DFT results

When DySc4 (I4/mmm) is calculated with HSE06, the density of states within about 0.2 eV of the Fermi level is 0.808 states/eV per atom, the spin polarisation near the Fermi level is 32.78 % and the largest spin moment on one atom is 5.556 μB.

We ran PBEsol on V2RhC (R3m) and found that its density of states within about 0.2 eV of the Fermi level is 0.732 states/eV per atom, its mean Fermi velocity is 2.844 10⁵ m/s, its shear modulus (Hill average) is 109.3 GPa, its Young's modulus (Hill average) is 287.9 GPa, its elastic constant C11 is 416.3 GPa and its elastic constant C12 is 181.9 GPa.

When tetragonal MnPt8 (I4/mmm) ([100], [001] shear strain component = +2.25%) is calculated with HSE06, the density of states within about 0.2 eV of the Fermi level is 0.554 states/eV per atom, the spin polarisation near the Fermi level is 1.33 % and the largest spin moment on one atom is 4.321 μB.

We ran HSE06 on rhombohedral PtNi3 (R-3m) ([1-100], [0001] shear strain component = +4.5%) (remark: doubtful: the cell isn't fully relaxed) and found that its density of states within about 0.2 eV of the Fermi level is 0.307 states/eV per atom, its spin polarisation near the Fermi level is -23.19 %, its largest spin moment on one atom is 1.142 μB, its energy relative to the unstrained cell is 5.315 meV/atom and its shear stress is 3.503 GPa.

We ran rev-vdW-DF2 on kotulskite (palladium monotelluride) (biaxial ε∥ = -0.5%, (0001) plane) and found that its density of states within about 0.2 eV of the Fermi level is 0.540 states/eV per atom, its mean Fermi velocity is 5.593 10⁵ m/s, its energy relative to the unstrained cell is 0.498 meV/atom and its mean in-plane stress, positive in tension is -0.716 GPa.

We ran LDA on tetragonal MgNi2B2 (I4/mmm) and found that its density of states within about 0.2 eV of the Fermi level is 0.528 states/eV per atom.

We ran r2SCAN-L on tetragonal TaNi4 (I4/m) and found that its density of states within about 0.2 eV of the Fermi level is 1.214 states/eV per atom.

We ran r2SCAN+rVV10 on cubic TaNi5 (F-43m) (under uniaxial strain of +2.4% in the [111] direction, other dimensions fixed) and found that its density of states within about 0.2 eV of the Fermi level is 0.729 states/eV per atom.

We ran r2SCAN on monoclinic ordered Si0.5Sn0.5 (Cm) (at a pressure of 6 GPa) and found that its density of states within about 0.2 eV of the Fermi level is 0.043 states/eV per atom.

When trigonal barium silicide (P-3m1) (at a pressure of 4 GPa) is calculated with OFR2 (remark: doubtful), the density of states within about 0.2 eV of the Fermi level is 0.347 states/eV per atom.

When HfTi3Ge2 (I4mm) is calculated with HSE06, the density of states within about 0.2 eV of the Fermi level is 0.720 states/eV per atom.

We ran PBEsol on HgMn3S2Te2 (R3m) (on the lattice of HgZn3S2Te2) and found that its density of states within about 0.2 eV of the Fermi level is 0.567 states/eV per atom, its spin polarisation near the Fermi level is -35.13 % and its largest spin moment on one atom is 4.178 μB.